First-principles data

formula & case & functional & remark & result \\
\hline
amorphous SiO$_2$ slab bearing 4.1 OH per square nanometer of surface & band of the bend of SiH bonded to two Cl and O (mixed with the skeletal bend at SiH bonded to two Cl and O; the higher in wavenumber of 2 such; one mode per cell) at the reacting site after the step O-H* + SiHCl3 → O-SiHCl2* + HCl, A$_{cell}$ = 1.5 nm² & DFT (PBEsol) & not checked against measurements; one small patch, and a learned potential made the glass; the product may have lower forms & surface-normal component of the infrared intensity per cell 7.5 km/mol \\
otherwise hydrogen-covered silicon (111) face & band of the Si-H stretch of SiH bonded to three Si (one mode per cell) at the reacting site after the step PH3(g) → PH2* + H* (at two neighbouring top atoms (bare Si and bare Si)), A$_{cell}$ = 1.2 nm² & DFT (PBEsol) & not checked against measurements; the product may have lower forms; rough, from few k-points & IR intensity per cell summed over both in-plane directions 0.2 km/mol \\